DFT results

Crystal	Space group	Functional	Result
RbSnAs	P6₃mc, No. 186	r2SCAN+rVV10	Sn–As nearest-neighbor distance 2.73 angstrom; Rb–As nearest-neighbor distance 3.39 angstrom
Sr₈Sb₅Te	I4̄, No. 82	r2SCAN+rVV10	Sr–Sb nearest-neighbor distance 3.31 angstrom; Sr–Te nearest-neighbor distance 3.35 angstrom
Ag₃BiBr₂Cl₆	C2/m, No. 12	r2SCAN+rVV10	Ag–Br nearest-neighbor distance 2.64 angstrom; Ag–Cl nearest-neighbor distance 2.65 angstrom; Bi–Cl nearest-neighbor distance 2.72 angstrom
Ba2PdCu3Ge4	P-4m2	r2SCAN	Cu–Ge nearest-neighbor distance 2.53 angstrom; Pd–Ge nearest-neighbor distance 2.53 angstrom; Ba–Ge nearest-neighbor distance 3.41 angstrom
Y8InSn5	I-4	r2SCAN	Y–Sn nearest-neighbor distance 3.09 angstrom; Y–In nearest-neighbor distance 3.10 angstrom
C6H19N4O7P	P21	r2SCAN+rVV10	H–O nearest-neighbor distance 0.98 angstrom; H–N nearest-neighbor distance 1.01 angstrom; C–H nearest-neighbor distance 1.09 angstrom; C–O nearest-neighbor distance 1.25 angstrom; C–N nearest-neighbor distance 1.33 angstrom; P–O nearest-neighbor distance 1.50 angstrom
CaLa₄Co₂	P1̄, No. 2	r2SCAN	La–Co nearest-neighbor distance 2.43 angstrom; Ca–La nearest-neighbor distance 3.87 angstrom
Na5GeP3	P21/c	r2SCAN	Ge–P nearest-neighbor distance 2.33 angstrom; Na–P nearest-neighbor distance 2.85 angstrom
YNbSn	P4/nmm, No. 129	r2SCAN	Nb–Sn nearest-neighbor distance 2.92 angstrom; Y–Sn nearest-neighbor distance 3.08 angstrom
BaCa₂LaRu	P4/mmm, No. 123	r2SCAN	La–Ru nearest-neighbor distance 2.61 angstrom; Ca–Ru nearest-neighbor distance 2.99 angstrom; Ba–Ca nearest-neighbor distance 3.97 angstrom
tantalum(V) fluoride (TaF₅)	Pnma, No. 62	r2SCAN+rVV10	Ta–F nearest-neighbor distance 1.83 angstrom
YPd₇As₂	I4/mmm, No. 139	r2SCAN	Pd–As nearest-neighbor distance 2.49 angstrom; Y–Pd nearest-neighbor distance 2.90 angstrom
Sc₄Bi₃Sb	P2/c, No. 13	r2SCAN+rVV10	Sc–Sb nearest-neighbor distance 2.95 angstrom; Sc–Bi nearest-neighbor distance 2.97 angstrom
TaMo₂Se₄S₂	R3m, No. 160	r2SCAN+rVV10	Ta–S nearest-neighbor distance 2.47 angstrom; Mo–Se nearest-neighbor distance 2.53 angstrom
Rb₂SbB₃O₈	P2₁/c, No. 14	r2SCAN	B–O nearest-neighbor distance 1.36 angstrom; Sb–O nearest-neighbor distance 1.94 angstrom; Rb–O nearest-neighbor distance 2.72 angstrom
Li₂Zr₂Ni₂GaAl	P4̄m2, No. 115	r2SCAN	Li–Ga nearest-neighbor distance 2.63 angstrom; Li–Zr nearest-neighbor distance 2.63 angstrom; Ni–Al nearest-neighbor distance 2.63 angstrom; Zr–Ni nearest-neighbor distance 2.63 angstrom
Cu₂SnP	Pmmn, No. 59	r2SCAN	Cu–P nearest-neighbor distance 2.38 angstrom; Cu–Sn nearest-neighbor distance 2.74 angstrom
AuAmBr₆	C2/m, No. 12	r2SCAN+rVV10	Au–Br nearest-neighbor distance 2.49 angstrom; Am–Br nearest-neighbor distance 2.73 angstrom
tricobalt boride (Co₃B)	I4̄, No. 82	r2SCAN	Co–B nearest-neighbor distance 2.10 angstrom
La₂Pt₃	Fdd2, No. 43	r2SCAN	shortest Pt–Pt bond length 2.76 angstrom; La–Pt nearest-neighbor distance 2.95 angstrom
Ti3AsN	Cmcm	r2SCAN	Ti–N nearest-neighbor distance 2.05 angstrom; Ti–As nearest-neighbor distance 2.56 angstrom
LaTiTaIr₂	I4̄m2, No. 119	r2SCAN	Ta–Ir nearest-neighbor distance 2.57 angstrom; Ti–Ir nearest-neighbor distance 2.57 angstrom; La–Ir nearest-neighbor distance 3.39 angstrom
C17H9Cl2NO3Pb	P-1	r2SCAN+rVV10	H–C nearest-neighbor distance 1.08 angstrom; C–O nearest-neighbor distance 1.24 angstrom; N–C nearest-neighbor distance 1.33 angstrom; shortest C–C bond length 1.36 angstrom; N–Pb nearest-neighbor distance 2.55 angstrom; H–Cl nearest-neighbor distance 2.70 angstrom
YAl₂B₂₈	P1, No. 1	r2SCAN	shortest B–B bond length 1.72 angstrom; Al–B nearest-neighbor distance 2.02 angstrom; Y–B nearest-neighbor distance 2.48 angstrom
CoRh₅	P4/mmm, No. 123	r2SCAN	Co–Rh nearest-neighbor distance 2.58 angstrom; shortest Rh–Rh bond length 2.68 angstrom
LaYSi₂	Amm2, No. 38	r2SCAN	shortest Si–Si bond length 2.48 angstrom; Y–Si nearest-neighbor distance 3.04 angstrom; La–Si nearest-neighbor distance 3.08 angstrom
YTiGe	P4/nmm, No. 129	r2SCAN	Ti–Ge nearest-neighbor distance 2.75 angstrom; Y–Ge nearest-neighbor distance 2.98 angstrom
Sc(BH₄)₃	Fm3̄c, No. 226	r2SCAN	B–H nearest-neighbor distance 1.22 angstrom; Sc–H nearest-neighbor distance 2.18 angstrom
ScMgRh₄In₂	P4/mmm, No. 123	r2SCAN	Mg–Rh nearest-neighbor distance 2.74 angstrom; Rh–In nearest-neighbor distance 2.74 angstrom; Sc–Rh nearest-neighbor distance 2.76 angstrom
C₁₁H₉FN₂O₃	P1̄, No. 2	r2SCAN+rVV10	H–O nearest-neighbor distance 1.01 angstrom; C–H nearest-neighbor distance 1.08 angstrom; C–O nearest-neighbor distance 1.23 angstrom; C–N nearest-neighbor distance 1.30 angstrom; C–F nearest-neighbor distance 1.35 angstrom; shortest C–C bond length 1.38 angstrom
C₈H₆Mn₂O₆S₃	P2₁/m, No. 11	r2SCAN+rVV10	H–C nearest-neighbor distance 1.09 angstrom; C–O nearest-neighbor distance 1.15 angstrom; Mn–C nearest-neighbor distance 1.78 angstrom; C–S nearest-neighbor distance 1.80 angstrom; shortest S–S bond length 2.05 angstrom
PaBr₂Cl	Imm2, No. 44	r2SCAN+rVV10	Pa–Cl nearest-neighbor distance 2.75 angstrom; Pa–Br nearest-neighbor distance 2.92 angstrom